We ran r²SCAN on interstitial H at the core of the pure-edge Lomer dislocation with Ga core atoms in gallium phosphide (GaP) (F-43m, cubic) (Burgers vector 1/2⟨110⟩, line along ⟨110⟩, glide plane (001), core structure: 5/7 ring, one defect per 15.4 Å of line) (remark: the crystal between the cell's cores is strongly sheared) and found that its distance from H to its nearest atom (in the bulk, charge +1) is 1.42 Å and its Löwdin charge of H (in the bulk, charge +1) is -0.02 e. When interstitial H at the perfect 60° dislocation in carbon (C) (Fd-3m, cubic) (Burgers vector 1/2⟨110⟩, line along ⟨110⟩, glide plane (111), core structure: glide set, with a 5/7 ring and its core atoms paired along the line, one defect per 10.1 Å of line) is calculated with r²SCAN, the distance from H to its nearest atom (at the core, charge 0) is 1.13 Å, the Löwdin charge of H (at the core, charge 0) is 0.17 e, the Hirshfeld moment of H (at the core, charge 0) is 0.04 μB, the distance of its best site from the core's centre (charge 0) is 1.3 Å and the excess Voronoi volume of its best site in the clean core (charge 0) is 13.0 %.